DFT results

Formula  Case  Method  Remark  Result
SiF3CH3 adsorbed on Pt(111)  -  rev-vdW-DF2  this method missed its lab check  adsorption energy (negative values indicate binding) -0.31 eV; E_f (vs. CH4(g), SiH4(g), HF(g), H2(g)) -4.17 eV
CO on clean ZrN(100)  non-dissociative adsorption, θ = 0.73 nm⁻²  RPBE  the same calculation in r2SCAN+rVV10 missed its lab check; the program warned about an electronic state  E_ads (negative for stable adsorption) -0.73 eV
Ti(NMe2)4 adsorbed on Ge(100)-(2×1), with one OH and one H on each dimer, and every OH on the same side of the row  non-dissociative adsorption, θ = 0.78 nm⁻²  rev-vdW-DF2//r2SCAN+rVV10  not checked against measurements; at best metastable, as a reacted form is lower in r2SCAN+rVV10  E_ads (negative for stable adsorption) -0.86 eV
(CH3)2NNH2 on NH-precovered Ir(111) (7.8 NH/nm²)  lateral cell area: 1.03 nm²  r2SCAN+rVV10//rev-vdW-DF2  the same calculation in rev-vdW-DF2 missed its lab check on clean surfaces; the layer has a lower arrangement that the search missed  adsorption energy (negative values indicate binding) -0.86 eV
SiH2Cl2 adsorbed on Si-terminated MnP-type RhSi(011) (axes b < a < c) precovered with 20.2 Rh per nm²  1.58 nm² cell  RPBE//rev-vdW-DF2  the same calculation in rev-vdW-DF2 missed its lab check on clean surfaces; an adsorbed state may be short-lived; it may split as it lands  adsorption energy (negative values indicate binding) 0.09 eV
GaEt3 adsorbed on θ-TaN(0001), with a full layer of NH in the places of the next N  non-dissociative adsorption, θ = 1.12 nm⁻²  rev-vdW-DF2  not checked against measurements; an idealized termination  E_ads (negative for stable adsorption) -0.74 eV
acetic acid adsorbed on GaN(10-10), with one F on each top Ga and one H on each top N  non-dissociative adsorption, θ = 1.01 nm⁻²  ωB97M-V//r2SCAN+rVV10  not checked against measurements  E_ads (negative for stable adsorption) -1.02 eV
Ni(Me-amd)2 adsorbed on Al/Ni-terminated NiAl(110) precovered with 1.8 CH3CH(CH2)CH3 per nm²  1.64 nm² cell, Me-amd: N,N'-dimethylacetamidinate  rev-vdW-DF2  this method missed its lab check on clean surfaces  adsorption energy (negative values indicate binding) -3.35 eV; change in adsorption energy relative to the clean surface (positive = weaker binding) -0.02 eV
tBuNH2 adsorbed on bare monoclinic HfO2(-111)  non-dissociative adsorption, θ = 0.76 nm⁻²  RPBE-D3//r2SCAN+rVV10  -  E_ads (negative for stable adsorption) -1.52 eV
CO2/CO-covered δ-Ni2Si(100) (b < a < c, Ni-terminated, 5.7 CO/nm²)  lateral cell area: 1.05 nm²  optB88-vdW//rev-vdW-DF2  the same calculation in rev-vdW-DF2 missed its lab check on clean surfaces  adsorption energy (negative values indicate binding) -0.35 eV
WCl5 adsorbed on fluorinated anatase TiO2(101), with 5.2 terminal F and 5.2 bridging F per nm²  coverage 0.86 per nm², intact  RPBE-D3//r2SCAN+rVV10  not checked against measurements; the gap nearly closes, so it's sensitive to the cell and method  E_ads (negative for stable adsorption) -0.93 eV
RuCl2(CO)3 adsorbed on Ru(0001) precovered with 10.1 O per nm²  1.59 nm² cell  rev-vdW-DF2  this method missed its lab check on clean surfaces  adsorption energy (negative values indicate binding) -2.53 eV
AlH3(N(CH3)3) adsorbed on Rh(111) precovered with 1.9 acac per nm²  1.57 nm² cell, acac: acetylacetonate  rev-vdW-DF2  this method missed its lab check on clean surfaces; it may split as it lands  adsorption energy (negative values indicate binding) -3.67 eV
Mo((CH3)3CN)2(N(CH3)2)2 adsorbed on Mo(321) precovered with 3.0 N(CH3)2 per nm²  lateral cell area: 1.67 nm²  optB88-vdW//rev-vdW-DF2  the same calculation in rev-vdW-DF2 missed its lab check on clean surfaces; the program warned about an electronic state; an adsorbed state may be short-lived  adsorption energy (negative values indicate binding) -0.89 eV
SiH3N(CH3)2 adsorbed on Ru/Si-terminated CsCl-type RuSi(110) precovered with 14.4 Si per nm²  lateral cell area: 0.97 nm²  rev-vdW-DF2  this method missed its lab check on clean surfaces  adsorption energy (negative values indicate binding) -0.68 eV
PtF6 on Si-terminated PtSi(011) (cell axes b < a < c) pre-covered with 5.7 I/nm²  lateral cell area: 1.58 nm²  r2SCAN+rVV10//rev-vdW-DF2  the same calculation in rev-vdW-DF2 missed its lab check on clean surfaces; the surface itself rearranges; includes a transfer of charge that depends on the cell, and is probably overstated; an adsorbed state may be short-lived; only a state on top of the layer, and a chemisorbed one may have been missed  adsorption energy (negative values indicate binding) -2.90 eV